[non-spin-polarized r²SCAN+rVV10//rev-vdW-DF2 in VASP] reaction SiH3I* → SiH3* + I* on CsCl-type RuSi(110) (remark: the same calculation in rev-vdW-DF2 missed its lab check; these minima needn't be the lowest): ΔE‡_fwd relative to the local minimum adjoining the TS on the reactant side = 0.129 eV, transition-state energy relative to the local minimum just after it on the reaction path = 0.385 eV
[non-spin-polarized r²SCAN+rVV10//rev-vdW-DF2 in VASP] the reaction SiClF* → SiF* + Cl* on IrSi(011) (remark: the same calculation in rev-vdW-DF2 missed its lab check; these minima needn't be the lowest): ΔE‡_fwd relative to the local minimum adjoining the TS on the reactant side = 0.445 eV, transition-state energy relative to the local minimum just after it on the reaction path = 0.469 eV
[non-spin-polarized r²SCAN+rVV10//rev-vdW-DF2] reaction CH3CH* → CH3C* + H* on δ-Ni2Si(100) (remark: the same calculation in rev-vdW-DF2 missed its lab check; these minima needn't be the lowest): ΔE‡_fwd relative to the local minimum adjoining the TS on the reactant side = 0.393 eV, transition-state energy relative to the local minimum just after it on the reaction path = 0.091 eV
[non-spin-polarized r²SCAN+rVV10//rev-vdW-DF2] the reaction CH2CHCHCH2O* → CH2CHCHCHO* + H* on Rh(111) (remark: the same calculation in rev-vdW-DF2 missed its lab check; these minima needn't be the lowest): ΔE‡_fwd relative to the local minimum adjoining the TS on the reactant side = 0.135 eV, transition-state energy relative to the local minimum just after it on the reaction path = 0.847 eV